First-principles data

Co(CH$_{2}$CHCH$_{2}$)(CO)$_{3}$ on Si-terminated CoSi$_{2}$(111) with a preadsorbed CH$_{3}$ density of 5.4 × 10¹⁴ cm⁻², surface cell area 1.49 nm² by rev-vdW-DF2 (remark: this method missed its lab check on clean surfaces; the surface itself rearranges; it binds differently on the clean surface) → adsorption energy penalty vs. the clean surface (positive = weaker binding) -1.14 eV
COOH* on Ru(0001) at an acac precoverage of 2.5 nm⁻², 1.59 nm² cell, acac: acetylacetonate by optB88-vdW//rev-vdW-DF2 (remark: the same calculation in rev-vdW-DF2 missed its lab check on clean surfaces; the clean surface's cell may differ in width) → adsorption energy penalty vs. the clean surface (positive = weaker binding) -0.12 eV
COOH adsorbed on Mo(321) precovered with 3.0 (CH3)3CN per nm², 1.67 nm² cell by r2SCAN+rVV10//rev-vdW-DF2 (remark: the same calculation in rev-vdW-DF2 missed its lab check on clean surfaces; the layer rearranges into a lower form than its reference; the search may have missed a lower arrangement of the layer; the clean surface's cell may differ in width) → adsorption energy penalty vs. the clean surface (positive = weaker binding) 0.32 eV
CH$_{3}$CHOH/Ir(111) with 1.9 EtCp nm⁻² preadsorbed, surface cell area 1.61 nm² by RPBE//rev-vdW-DF2 (remark: the same calculation in rev-vdW-DF2 missed its lab check on clean surfaces; the clean surface's cell may differ in width) → adsorption energy penalty vs. the clean surface (positive = weaker binding) 0.00 eV
Si$_{3}$H$_{8}$ adsorbed on the CH$_{2}$CHCH$_{2}$-precovered (1.7 nm⁻²), Ni/Si-terminated NiSi(111) surface, surface cell area 1.16 nm² by RPBE//rev-vdW-DF2 (remark: the same calculation in rev-vdW-DF2 missed its lab check on clean surfaces; an adsorbed state may be short-lived) → adsorption energy penalty vs. the clean surface (positive = weaker binding) 0.05 eV
OH/Rh(111) precovered with hfac at a density of 1.3 nm⁻², 1.57 nm² cell, hfac: hexafluoroacetylacetonate by optB88-vdW//rev-vdW-DF2 (remark: the same calculation in rev-vdW-DF2 missed its lab check on clean surfaces; the clean surface's cell may differ in width) → adsorption energy penalty vs. the clean surface (positive = weaker binding) -0.18 eV